## hydroxylated monoclinic HfO2(001), with 7.6 bridging OH per nm², surface O atom (bonded to H and 2 Hf, and to Hf of the adsorbate; 0.2 Å above the adsorbate-free surface's top heavy atom) beside the adsorbed product of the step O-HfCl3* + H2O → O-HfCl2(OH)* + HCl (earlier: HfCl4 binds at O-H and loses Cl as HCl), coverage 0.95 per nm²
r²SCAN on r²SCAN+rVV10 geometries results
remark: the product may have lower forms
ground-state Bader charge of O: -1.36 e
Bader charge on core-ionised O, counting the hole's positive charge: -0.87 e